Task: estimate the DFT-r2SCAN result for ScSb3Te6 (#166).
Answer: electron-phonon coupling λ with 0.05 electrons per atom in r2SCAN 0.31, logarithmic mean energy of the phonons that couple with 0.05 electrons per atom in r2SCAN 9.7 meV, superconducting temperature by anisotropic theory with 0.05 electrons per atom in r2SCAN 0.0 K and superconducting temperature with 0.05 electrons per atom in r2SCAN 0.0 K